Computed values

Q: What does r2SCAN meta-GGA give for Mo<sub>5</sub>Nb<sub>6</sub>Rh (Immm, No. 71)?
A: The bare plasma frequency ω<sub>pl</sub> is 5.41 eV, the square root of the mean-square Fermi velocity is 5.74 ×10⁵ m/s, the electrical resistivity times electron MFP is 10.4 ×10⁻¹⁶ Ω m², the minimum plasma frequency is 5.03 eV, the highest plasma frequency ω<sub>p</sub> in any direction is 5.82 eV and the ρλ along the most favorable axis is 9.46 ×10⁻¹⁶ Ω m².

Task: estimate the r2SCAN meta-GGA result for C<sub>2</sub>Hf<sub>4</sub>InTl (P-6m2, No. 187).
Answer: bare plasma frequency ω<sub>pl</sub> 4.11 eV, square root of the mean-square Fermi velocity 6.99 ×10⁵ m/s, electrical resistivity times electron MFP 21.1 ×10⁻¹⁶ Ω m², minimum plasma frequency 1.74 eV, highest plasma frequency ω<sub>p</sub> in any direction 4.88 eV and ρλ along the most favorable axis 15.3 ×10⁻¹⁶ Ω m²

Task: estimate the r2SCAN meta-GGA result for Tb2Mg (I4/mmm).
Answer: bare plasma frequency ω<sub>pl</sub> 2.88 eV, square root of the mean-square Fermi velocity 3.19 ×10⁵ m/s, electrical resistivity times electron MFP 20.1 ×10⁻¹⁶ Ω m², minimum plasma frequency 2.60 eV, highest plasma frequency ω<sub>p</sub> in any direction 3.01 eV and ρλ along the most favorable axis 18.3 ×10⁻¹⁶ Ω m²

Q: What does r2SCAN meta-GGA give for In<sub>2</sub>NiSc<sub>6</sub> (P-62m, No. 189)?
A: The bare plasma frequency ω<sub>pl</sub> is 2.96 eV, the square root of the mean-square Fermi velocity is 3.25 ×10⁵ m/s, the electrical resistivity times electron MFP is 21.3 ×10⁻¹⁶ Ω m², the minimum plasma frequency is 1.53 eV, the highest plasma frequency ω<sub>p</sub> in any direction is 4.64 eV and the ρλ along the most favorable axis is 9.40 ×10⁻¹⁶ Ω m².